Formula; Symmetry; Method; Remark; E_f [eV atom⁻¹]
silver tin manganese telluride (AgSnMnTe3); P21/m; DFT (PBEsol); -; -0.09
CaY4Pt5 intermetallic; P4/mmm; r2SCAN meta-GGA; -; -1.24
ordered ZrSn0.25Si0.25Ge0.5; Cm; DFT-LDA; doubtful: it includes the strain energy of another functional's geometry; -0.80
cobalt nickel germanide (Co3NiGe8); C2; r2SCAN meta-GGA; -; -0.07
SrAgTeF; P4/nmm; DFT-LDA; doubtful: it includes the strain energy of another functional's geometry; -2.10
Ta7Ir6 intermetallic; R-3m; r2SCAN+SOC; doubtful: it includes the strain energy of another functional's geometry; -0.59
SrSbS2I; P21/m; DFT-LDA; doubtful: it includes the strain energy of another functional's geometry; -1.24
RbKPt2O4; Amm2; MACE-MPA-0 (machine-learned potential); -; -1.07
Al4Co4Ni4Cu3Ag; Immm; HSE06 hybrid DFT; doubtful; -0.24
La4P4SeS3; Pmn21; r2SCAN meta-GGA; -; -1.88
Ca2LaCu4Ga2 intermetallic; C2/m; HSE06 hybrid DFT; doubtful: it includes the strain energy of another functional's geometry; -0.31
Pt4Cu intermetallic; R-3m; PET-OMat-S (machine-learned potential); -; -0.07
scandium ruthenium silicide (Sc4Ru3Si); P4/mmm; optB88-vdW; doubtful: it includes the strain energy of another functional's geometry; -0.67
strontium magnesium sulfide (SrMg5S6); C2/m; HSE06 hybrid DFT; -; -1.63
magnesium bismuth oxide (MgBiO3); R-3; r2SCAN meta-GGA; -; -1.75
cadmium zinc oxide (Cd2ZnO3); Imm2; DFT-LDA; doubtful: it includes the strain energy of another functional's geometry; -1.32